Calculated properties

[MACE-MPA-0 (machine-learned potential)] Ni3Pd2Ag3 [C2]: Voigt–Reuss–Hill shear modulus = 45.33 GPa, Young's modulus (Voigt–Reuss–Hill average) = 121.0 GPa, largest normal-mode wavenumber at the simulation cell's Brillouin-zone center = 208.9 cm^-1, formation energy referenced to the Fmmm phases of Pd5Ag3 and Ni5Ag3 = 23.95 meV/atom, νH = 0.334, longitudinal wave velocity of the polycrystalline aggregate = 4.258 km/s
[MACE-MPA-0 (machine-learned potential)] Ta2MoCo [P4/mmm]: bulk modulus B0 = 203 GPa
[PBEsol+DMFT] Fe2ScBa3O9 [P-3m1], neutral iron vacancy, periodic cell with 30 atoms: largest screened d-shell local moment in the paramagnetic phase = 2.928 μ_B, max. instantaneous d moment = 3.183 μ_B
[PET-OMat-S (machine-learned potential)] SnSrGeO5 [C2/c], lead-on-tin substitution, 1 of 4 replaced: energy of substitution = 2.5 eV
[r2SCAN] fergusonite-type yttrium orthovanadate, lead-on-vanadium substitution, 1 of 4 replaced: net spin magnetic moment per cell = 0.999 μ_B, largest atomic spin magnetic moment = 0.181 μ_B
[HSE06] InGa7P7As [Cm], neutral As-on-P antisite (site 3 of 4), 32-atom cell: theoretical max. energy gap near EF = 2.048 eV, theoretical E_LUMO − E_HOMO = 2.048 eV
[HSE06] Pb4SSeTe2 [C2/m], (010) slab, 6.6 Å thick film: valence band maximum below the vacuum level = 4.6 eV
[LDA] FePdTe2 [P-3m1], (10-10) slab, 10.3 Å thick film: DOS within ~0.2 eV of EF = 1.068 states/eV per atom, spin polarization near the Fermi level = -60.14 %, largest atomic spin magnetic moment = 2.013 μ_B